1. AgGaTe$_{2}$ (I4/mcm, #140): vdW-DF-cx density of electronic states g(E) within roughly 0.2 eV on either side of the Fermi level 0.198 states/eV per atom
2. L12 TiPd$_{3}$ (Pm-3m, #221), +1.2% isotropic strain within the (111) plane: SevenNet-l3i5 (machine-learned potential) E$_{strained}$ − E$_{unstrained}$ 3.448 meV per atom, average in-plane stress (σ$_{xx}$ + σ$_{yy}$)/2 (tensile > 0) 2.945 GPa
3. MgCo$_{4}$In$_{3}$ (P4/mmm, #123): LDA (VWN) theoretical bandgap energy 0.00 eV
4. RhIn$_{3}$ (P4$_{2}$/mnm, #136), at 4 gigapascals: DFT (PBEsol) V/N 20.9 Å3/atom